compound & system & method & remark & result \\
\hline
amorphous In-Ga-Zn oxide (In:Ga:Zn = 3:1:1) & O atom (bonded to 3 In and 1 Ga at 1.98 to 2.45 Å), defect-free, quenched sample 2 & HSE06 on r2SCAN geometries & such values missed their lab check; a learned potential made the glass & ¹⁷O C_Q -1.65 MHz \\
a-InGaZnO$_{4}$ cooled at a rate of 270 × 10¹² K/s & O atom (bonded to 2 In and 2 Ga at 1.82 to 2.62 Å), pristine structure from quench run 2 & r2SCAN meta-GGA & such values missed their lab check; a learned potential made the glass & ¹⁷O C_Q 4.40 MHz; quadrupolar asymmetry parameter η$_{Q}$ 0.27 \\
amorphous mixed oxide of indium, gallium and zinc in the atomic proportions 1:1:2 & O atom (bonded to 2 Ga and 2 Zn; to 2 Ga and 1 Zn without the defect; 2.89 Å from the defect) at an O vacancy (charge +2; the missing O was bonded to 2 In and 2 Zn; nearest metals Zn at 1.7 Å, In at 2.6 Å, Ga at 3.0 Å, Zn at 3.1 Å and Zn at 3.2 Å) & HSE06 on r2SCAN geometries & such values missed their lab check; a learned potential made the glass; includes a lasting rearrangement of the glass & ¹⁷O C_Q 3.57 MHz \\
amorphous mixed oxide of indium, gallium and zinc in the atomic proportions 10:1:1 & O atom (bonded to 4 In at 2.17 to 2.30 Å), pristine structure from quench run 4 & LAK on r2SCAN geometries & such values missed their lab check; a learned potential made the glass & ¹⁷O C_Q 2.01 MHz \\